DFT results

1. NbMoSi2 (Imm2), on the lattice of NbMoAs2: DFT (r2SCAN) EPC constant λ 0.607, electronic MFP λe (T = 300 K) 3.618 nm
2. NbMo2 (Cmcm, no. 63), P = 6 GPa: hybrid DFT (HSE06) (remark: without LO-TO splitting) maximum zone-center phonon frequency (no LO-TO splitting) 282 1/cm
3. Ti2CuB2 (Cmmm, no. 65): TPSS (remark: doubtful: it includes the strain energy of another functional's geometry) ΔEf -0.68 eV per atom
4. KAgSnF6 (P312, no. 149): DFT (LDA) (remark: doubtful) hole eff. mass (directional harmonic avg.) 8.762 m0